## a-HfO2 with Pt(111) top and bottom electrodes, Pt atom (bonded to 1 N at 1.96 Å, 7 Pt at 2.71 to 2.83 Å and 1 Hf at 3.50 Å; bonded to the added N; in the electrode's outer plane) at interstitial N (0.9 Å outside the electrode's outer plane) in a stack
r²SCAN results
remark: one small model of the interface; the stack has a lower, rebuilt form
Bader charge of Pt (ground state): 0.18 e

## aqueous cleavage of the Si-O bond of Si(OH)3-OB(OH)3⁻ (a cluster model of borosilicate glass) by HF2⁻ with NH4⁺, reactants plus 3 explicit H2O, preformed etchant complex conc. 1 M, associative mechanism
ωB97M-V/SMD//B3LYP-D4 results
remark: this method missed its lab check
electronic energy of the product complex relative to the separated reactants: -76.0 kJ/mol

## reaction Mo(CH2CHCH2)Cp(CO)2(g) + 21/2 O2(g) → Mo(s) + 8 CO2(g) + 2 CO(g) + 5 H2O(g)
ωB97M-V with measured sublimation enthalpies results
remark: this method missed its lab check
reaction enthalpy at 298 K: -45.38 eV

## the reaction Ta(CH3O)N* + H* → TaN* + CH3OH* on N-terminated ε-TaN(10-11)
harmonic transition-state theory on RPBE//rev-vdW-DF2 results
remark: a much lower path may exist
log10 of the forward rate constant in s⁻¹ (200 °C, per site at unit coverages): -21.4
log10 of the forward rate constant in s⁻¹ (300 °C, per site at unit coverages): -15.5
log10 of the forward rate constant in s⁻¹ (400 °C, per site at unit coverages): -11.4
log10 of the backward rate constant in s⁻¹ (300 °C, per site at unit coverages): 3.7

## Ir(CH3NC(CH3)NCH2)(CO)2 adsorbed on Ir(111) precovered with 6.2 CN per nm², 1.61 nm² cell
r²SCAN+rVV10//rev-vdW-DF2 results
remark: the same calculation in rev-vdW-DF2 missed its lab check on clean surfaces; the layer rearranges into a higher form than its reference, and a lower one may exist; the search may have missed a lower arrangement of the layer
formation energy (against Ir(s), CH4(g), NH3(g), H2O(g) and H2(g)): 7.64 eV

## amorphous Ga-Zn mixed oxide with a molar Ga-to-Zn ratio of 5:1, O atom (bonded to 3 Ga; 2.87 Å from the defect) at an O vacancy holding one H (charge +1; as H on metal; the missing O was bonded to 3 Ga; nearest metals Ga at 1.9 Å, Ga at 2.0 Å, Ga at 2.1 Å, Ga at 3.0 Å and Ga at 3.5 Å)
r²SCAN results
remark: such values missed their lab check; a learned potential made the glass
quadrupole coupling C_Q of ¹⁷O: 4.16 MHz
field-gradient asymmetry η: 0.32

## homogeneous gas reaction Nb(CH3)3Cl2 + O → Nb(CH2)(CH3)2Cl2 + OH (abstraction by O)
ωB97X-D3(BJ) results
activation entropy at 298 K and 1 bar (from separated reactants, triplet path): -99.5 J/(mol K)
zero-point contribution to the activation enthalpy (from separated reactants, triplet path): -14.3 kJ/mol

## a shorted capacitor of polar (Pca21) Hf0.5Zr0.5O2 (001) between W(110) electrodes, 8 cation planes thick, ordered alloy, bcc W strained to fit the film, abrupt single-domain model, polarization counted from cubic fluorite, polarized from bottom to top, with one added O atom between cation planes 3 and 4 from the bottom, one per 79 Å², neutral cell, planes counted from the interface that the polarization points away from
r²SCAN+rVV10 results
remark: not checked against measurements
out-of-plane polar cation-anion offset in cation plane 2: 0.29 Å
out-of-plane polar cation-anion offset in cation plane 3: 0.27 Å
out-of-plane polar cation-anion offset in cation plane 4: 0.30 Å
out-of-plane polar cation-anion offset in cation plane 5: 0.31 Å
out-of-plane polar cation-anion offset in cation plane 6: 0.31 Å
out-of-plane polar cation-anion offset in cation plane 7: 0.32 Å

## clean W(110) surface, O atom (bonded to C and Si, and to W of the surface; one of 2 alike) of intact adsorbed Si(OEt)4, θ = 0.88 nm⁻²
RPBE ΔSCF on r²SCAN+rVV10 geometries results
remark: not checked against measurements; partly dissociated, with a bond stretched by over 18%; at best metastable, as a reacted form is lower
core-level O 1s binding-energy shift (relative to O bonded to C and Si in gaseous Si(OEt)4, after adding the adsorbate-free surface's work function): -0.60 eV

## H/TiN(100) at a coverage of 8.4 atoms/nm² on the initially bare surface, recoil ejection of NH3 from the surface, single 1.492 eV recoil event, entire NH3 fragment knocked perpendicularly away from the surface, initially held by 1 N–Ti bond with its N atom 0.65 Å lower than the highest atom, lateral cell area 0.71 nm², 0 K
r²SCAN molecular dynamics results
remark: may be off, as the trajectory didn't conserve energy well
largest displacement in the slab (as the NH3 comes clear): 0.27 Å

## perovskite BaZrO3 with 1 Y for Zr and 1 F for O in 8 formula units, lowest arrangement found, stress-free, space group Cm, pseudocubic axes a ≤ b ≤ c, single domain at 0 K and fixed strain
GGA-PBEsol results
remark: the same calculation in r2SCAN+rVV10 missed its lab check; the cell is polar, so this may be a frozen ferroelectric's response
lowest principal static permittivity: 41.6
middle principal static permittivity: 52.3
highest principal static permittivity: 54.3

## rhombohedral Sb2Te3, iron interstitial, under the most favourable growth conditions for the dopant, Δμ_Fe = 0 eV relative to the elemental phase
r²SCAN+rVV10 with HSE06 band edges results
remark: an unsure finite-size correction; a lower state may be missing; the defect may not keep this charge in a larger cell; not checked against measurements
formation energy with Fermi level at valence band top (charge +3): 1.22 eV